With r2SCAN meta-GGA, we obtain for Bi1 Na1 O6 Ti2 [Pmc2_1] a computed energy gap of 2.72 eV. Experimentally, Na0.5Bi0.5TiO3 (alloy, R3c) has an optical gap of 3.03 eV (ceramic, direct-gap Tauc plot, UV-visible Tauc plot).
With r2SCAN meta-GGA, we obtain for Cr1 Ni6 Si1 [P4/mmm] a calculated density of 8.35 g/cm³, a decomposition energy (negative if stable) of 48 meV per atom, a cohesive energy of 4.68 eV atom⁻¹ and a total density of states (TDOS) at E_F of 0.95 per eV per atom.
With HSE06 hybrid DFT, we obtain for F6 Mg1 Pb2 [P2_1] a computed minimum direct band gap of 6.30 eV.
With r2SCAN+rVV10, we obtain for MnSnO3(OH) [Pc] a computed minimum direct band gap of 0.61 eV.
Calculations on Ag1 F4 Na1 [I4/mcm] with G₀W₀@r2SCAN (with r2SCAN's spin-orbit coupling added) yield a computed lowest direct energy gap at the G0W0 level including spin–orbit interaction of 5.20 eV and a computed E_g,dir − E_g (G0W0+SOC) of 0.07 eV.
Calculations on Bi1 La1 S3 [Pnma] with HSE06+D3 yield a computed minimum direct band gap of 1.86 eV, a calculated density of 6.37 g/cm³ and a decomposition energy (negative if stable) of 14 meV per atom.
Calculations on C4 V1 W3 [R3m] with r2SCAN meta-GGA yield a calculated density of 13.37 g/cm³, a decomposition energy (negative if stable) of 52 meV per atom, a cohesive energy of 7.61 eV atom⁻¹ and a total density of states (TDOS) at E_F of 0.23 per eV per atom.
Calculations on CsAgH2 [I-42d] with r2SCAN meta-GGA yield an average volume per atom of 19.6 Å³ per atom.
Calculations on I3 Ru1 [Pmmn] with HSE06 hybrid DFT yield a computed minimum direct band gap of 1.05 eV.
Calculations on Ba1 Be1 Si2 Te6 [P1] with r2SCAN+rVV10 yield an average volume per atom of 31.4 Å³ per atom.
Calculations on H2 In3 P1 Te3 [P1] with r2SCAN meta-GGA yield an E_form of -0.26 eV atom⁻¹.
Calculations on F1 Tl1 [I4/m] with r2SCAN+rVV10 yield a net magnetic moment μ of 0.00 μ_B/atom.
With r2SCAN+U+rVV10, we obtain for Cr1 F5 Fr1 Ra1 [I4/mmm] a net magnetic moment μ of 0.00 μ_B/atom.
Calculations on Na4MgNi3O8 [R-3m] with r2SCAN meta-GGA (remark: the magnetic order is undecided) yield a net magnetic moment μ of 0.12 μ_B/atom.
With r2SCAN meta-GGA, we obtain for S3 Sc1 Th1 [Cmcm] an E_form of -2.24 eV atom⁻¹.
Calculations on H6 Si2 Te1 [Pmn2_1] with r2SCAN+D4 yield a calculated density of 2.09 g/cm³.
With r2SCAN+D4, we obtain for F4 O2 P2 [Cc] a calculated density of 2.31 g/cm³.
With DFT (PBE), we obtain for UTiTe3 [Cmcm] an E_form of -0.64 eV atom⁻¹.
With r2SCAN+D4, we obtain for Br2 I1 Si1 [C2/m] a calculated density of 3.47 g/cm³ and a decomposition energy (negative if stable) of 12 meV per atom.
Calculations on KRh2ZnP [P4/nmm] with r2SCAN meta-GGA yield an average volume per atom of 22.3 Å³ per atom.
Calculations on Mn2PdRhTe2 [P-4m2] with r2SCAN meta-GGA yield an elastic shear modulus of 26 GPa and a Young's modulus E of 73 GPa.
With r2SCAN meta-GGA, we obtain for CePt2O6 [P-31m] a calculated density of 9.08 g/cm³, a decomposition energy (negative if stable) of 43 meV per atom and a cohesive energy of 5.21 eV atom⁻¹.
Calculations on Bi1 La2 Pd2 Sb1 [P3m1] with r2SCAN meta-GGA yield a ratio of the DOS at E_F to the average DOS on the emptier side of 0.20 and an emptier-side mean DOS ⟨N(E)⟩ of 0.42 per eV per atom.
With HSE06 hybrid DFT, we obtain for F6 K2 Mn1 Pd1 [Fm-3m] a largest atomic magnetic moment of 4.17 μB and a J_s of 0.23 T.
Calculations on Cd1 K2 N12 [P2] with r2SCAN meta-GGA yield an E_form of 0.14 eV atom⁻¹.
With r2SCANh, we obtain for Cr1 F2 [P2_1/c] a largest atomic magnetic moment of 3.11 μB, a J_s of 0.00 T and an E(lowest non-FM order) − E(FM) of -1 meV per magnetic atom. Experimentally, it has an ordered moment of 4 μB (distorted rutile, for Cr).
Calculations on Be1 Mg1 Te2 [I-42d] with HSEsol yield an E_form of -0.72 eV atom⁻¹.
With r2SCAN+rVV10, we obtain for Cs2 I6 Re1 [Fm-3m] a computed minimum direct band gap of 1.39 eV.
Calculations on Na2 O6 Tc1 W1 [P2_1/c] with HSE06 hybrid DFT yield a Heyd–Scuseria–Ernzerhof (HSE06) energy gap E_g of 1.19 eV.
Calculations on Rb2Au3 [Immm] with r2SCAN meta-GGA yield a net magnetic moment μ of 0.00 μ_B/atom.
Calculations on orthorhombic CsMgH3 with r2SCAN meta-GGA yield an E_form of -0.34 eV atom⁻¹.
With DFT (PBE), we obtain for Cs1 F6 Ta1 [Fm-3m] an average volume per atom of 30.8 Å³ per atom.